DFT results

Pb₂HfSnO₆ (P4mm, no. 99), +1% (001) biaxial strain by GGA-PBEsol => energy relative to the unstrained cell 2.118 meV/atom, mean in-plane stress, positive in tension 2.689 GPa
Sn₄Ge₃ (C2/m, no. 12), -1.2% (010) biaxial strain by GGA-PBE (remark: doubtful) => energy relative to the unstrained cell 1.285 meV/atom
Mn₉InGa₂ (P6̄2m, no. 189), -1% (0001) biaxial strain by PET-OMat-S (machine-learned potential) => energy relative to the unstrained cell 1.659 meV/atom, mean in-plane stress, positive in tension -2.141 GPa
PtSSe, isolated sheet, +1.2% in-plane biaxial strain by GFN1-xTB (tight binding) => energy relative to the unstrained cell 2.559 meV/atom, mean in-plane stress, positive in tension 0.861 N/m
HfTi₃O₈ (C2/m, no. 12), +1% (100) biaxial strain by PET-OMAD-S (machine-learned potential) => energy relative to the unstrained cell 2.095 meV/atom, mean in-plane stress, positive in tension 3.167 GPa
WMoO6 (Imma), +5.4% shear strain between [010] and [001] by r²SCAN => energy relative to the unstrained cell 6.805 meV/atom, shear stress 2.906 GPa
magnesium phosphide (P3̄m1, no. 164), -1% (0001) biaxial strain by GGA-PBE (remark: doubtful: the cell isn't fully relaxed) => energy relative to the unstrained cell 2.498 meV/atom, mean in-plane stress, positive in tension -1.829 GPa
Ga₄AlAs₅ (Cm, no. 8), -1% [010] uniaxial strain by GFN1-xTB (tight binding) => energy relative to the unstrained cell 0.566 meV/atom, uniaxial stress, positive in tension -0.785 GPa
Mn₂Co₃Ni₃ (P4̄m2, no. 115), +2% [001] uniaxial strain by MEAM (force field) => energy relative to the unstrained cell 1.985 meV/atom, uniaxial stress, positive in tension 2.848 GPa
AlBN2 (P3m1), -4.5% biaxial strain in the (0001) plane by GGA-PBEsol => energy relative to the unstrained cell 64.95 meV/atom, mean in-plane stress, positive in tension -30.56 GPa
tungsten dinitride (Fd3̄m, no. 227), +4.5% [001] uniaxial strain by PET-MAD-S 1.6 (machine-learned potential) => energy relative to the unstrained cell 6.833 meV/atom, uniaxial stress, positive in tension 1.945 GPa
In₃AsSb₂ (P3m1, no. 156), +1% (0001) biaxial strain by SevenNet-0 (machine-learned potential) => energy relative to the unstrained cell 1.240 meV/atom, mean in-plane stress, positive in tension 0.582 GPa